Calculated properties

We ran DFT (PBE) on the (100) face of ordered Sn$_{0.5}$Ge$_{0.5}$O$_{2}$ (Pmn2$_{1}$, No. 31) (9.3-Å-thick slab) and found that its surface energy σ is 1.48 J/m2. When a (11-20)-oriented surface of Cd3SSeTe (P3m1, trigonal) (8.7 Å thick film) is calculated with revPBE (remark: doubtful: it includes the strain energy of another functional's geometry), the surface energy σ is 0.15 J/m2. We ran BLYP on the (100) face of intermetallic Hf$_{2}$Pd (I4/mmm, No. 139) (9.8-Å-thick slab) (remark: doubtful: it includes the strain energy of another functional's geometry) and found that its surface energy σ is 1.68 J/m2. We ran MACE-MPA-0 (machine-learned potential) on the (100) surface of HfO2 (P42/nmc) (5.4 Å film) and found that its surface energy σ is 1.63 J/m2. We ran PBE+rVV10L on the (010) face of yttrium indium nitride YIn$_{2}$N$_{3}$ (Immm, No. 71) (4.8-Å-thick slab) (remark: doubtful: it includes the strain energy of another functional's geometry) and found that its surface energy σ is 0.95 J/m2. We ran SevenNet-0 (machine-learned potential) on the (100) face of ordered NiGe$_{0.5}$Si$_{0.5}$ (Pmn2$_{1}$, No. 31) (10.2-Å-thick slab) and found that its surface energy σ is 1.26 J/m2. We ran DFT (PBEsol) on the (100) face of LaSi$_{2}$NbO$_{8}$ (I$\bar{4}$m2, No. 119) (10.4-Å-thick slab) (remark: doubtful: it includes the strain energy of another functional's geometry) and found that its surface energy σ is 0.46 J/m2. We ran MACE-MPA-0 (machine-learned potential) on the (010) surface of orthorhombic ZnGeN2 (Pna21) (9.6 Å film) and found that its surface energy σ is 1.58 J/m2. We ran DFT (LDA) on the (111) face of cuprite-type silver oxide (Pn$\bar{3}$m, No. 224) (5.4-Å-thick slab) and found that its surface energy σ is 0.76 J/m2. We ran PET-OMat-S (machine-learned potential) on the (001) face of intermetallic NiAl$_{5}$ (P2/m, No. 10) (6.5-Å-thick slab) and found that its surface energy σ is 0.82 J/m2. When the (11$\bar{2}$0) face of ordered Mg$_{0.5}$Zn$_{0.5}$S$_{0.5}$Se$_{0.5}$ (R3m, No. 160) (10.0-Å-thick slab) is calculated with MACE-MPA-0 (machine-learned potential), the surface energy σ is 0.39 J/m2. When the (11$\bar{2}$0) face of titanium tungsten carbide TiWC$_{2}$ (R$\bar{3}$m, No. 166) (4.5-Å-thick slab) is calculated with DFT (LDA), the surface energy σ is 3.71 J/m2. We ran revPBE on the (11$\bar{2}$0) face of ordered Mg$_{0.25}$Cd$_{0.25}$Zn$_{0.5}$S (P3m1, No. 156) (7.8-Å-thick slab) (remark: doubtful: it includes the strain energy of another functional's geometry) and found that its surface energy σ is 0.35 J/m2. We ran DFT (r2SCAN) on the (100) surface of Ba2SnPbO6 (I4/m) (11.8 Å film) and found that its surface energy σ is 1.09 J/m2. We ran DFT (r2SCAN) on the (11$\bar{2}$0) face of nickel molybdenum phosphide NiMoP$_{2}$ (P6$_{3}$/mmc, No. 194) (8.3-Å-thick slab) (remark: doubtful: it includes the strain energy of another functional's geometry) and found that its surface energy σ is 2.12 J/m2. We ran DFT (r2SCAN) on the (110) face of intermetallic AuLiGa (F$\bar{4}$3m, No. 216) (19.1-Å-thick slab) and found that its surface energy σ is 0.67 J/m2. When the (100) face of platinum nickel germanide PtNiGe$_{2}$ (Pmn2$_{1}$, No. 31) (5.4-Å-thick slab) is calculated with PET-OMAD-S (machine-learned potential), the surface energy σ is 1.45 J/m2. We ran DFT (PBEsol) on the (100) surface of Fe5Ni2 (C2/m) (8.2 Å film) and found that its surface energy σ is 2.71 J/m2. When the (11$\bar{2}$0) face of silicon carbide (SiC) (P6$_{3}$/mmc, No. 194) (5.7-Å-thick slab) is calculated with PET-OMat-S (machine-learned potential), the surface energy σ is 1.12 J/m2. Experimentally, SiC (phase not stated) has a mean surface energy of 2.8 J/m² (ceramic). When the (100) surface of ZrLi (P4/nmm) (7.5 Å film) is calculated with DFT (r2SCAN) (remark: doubtful: it includes the strain energy of another functional's geometry), the surface energy σ is 1.20 J/m2. When the (010) face of ordered Mg$_{0.5}$Hg$_{0.25}$Zn$_{0.25}$Se (Cm, No. 8) (6.3-Å-thick slab) is calculated with DFT (PBEsol), the surface energy σ is 0.37 J/m2. When the (110) face of MgAgAs-type LuAuSn (9.3-Å-thick slab) is calculated with r2SCAN+D3(BJ) (remark: doubtful: it includes the strain energy of another functional's geometry), the surface energy σ is 1.59 J/m2. When the (110) face of copper indium telluride (CuInTe$_{2}$) (I$\bar{4}$2d, No. 122) (6.5-Å-thick slab) is calculated with DFT (LDA) (remark: doubtful: it includes the strain energy of another functional's geometry), the surface energy σ is 0.43 J/m2. When the (100) face of ordered Mg$_{0.6}$Zn$_{0.4}$O (C2/m, No. 12) (8.6-Å-thick slab) is calculated with DFT (PBEsol), the surface energy σ is 2.67 J/m2. When the (100) surface of LaCu2Sn2 (P4/nmm) (9.0 Å film) is calculated with PET-OMAD-S (machine-learned potential), the surface energy σ is 0.84 J/m2. When the (100) surface of TiNiGe2 (Pmn21) (7.7 Å film) is calculated with PET-OMat-S (machine-learned potential), the surface energy σ is 1.09 J/m2. We ran RPBE on the (110) face of TiGeSi (F222, No. 22) (8.5-Å-thick slab) (remark: doubtful: it includes the strain energy of another functional's geometry) and found that its surface energy σ is 1.67 J/m2. When the (11$\bar{2}$0) face of InAlCTe (R3m, No. 160) (7.1-Å-thick slab) is calculated with MACE-MPA-0 (machine-learned potential), the surface energy σ is 0.45 J/m2. We ran DFT (LDA) on the (010) face of lanthanum lutetium oxide La$_{3}$LuO$_{6}$ (Cm, No. 8) (5.8-Å-thick slab) (remark: doubtful: the cell's symmetry or starting geometry may have kept it from a lower structure) and found that its surface energy σ is 1.29 J/m2. We ran MACE-MPA-0 (machine-learned potential) on the (100) face of cobalt zirconium silicide Co$_{2}$ZrSi$_{2}$ (I4/mmm, No. 139) (3.7-Å-thick slab) and found that its surface energy σ is 2.30 J/m2. We ran WC on the (010) face of Cs$_{4}$NF (C2/m, No. 12) (6.8-Å-thick slab) (remark: doubtful: it includes the strain energy of another functional's geometry) and found that its surface energy σ is 0.12 J/m2. When the (100) face of Hg$_{2}$ZnSeTe$_{2}$ (Imm2, No. 44) (8.8-Å-thick slab) is calculated with PET-MAD-S 1.6 (machine-learned potential), the surface energy σ is 0.21 J/m2.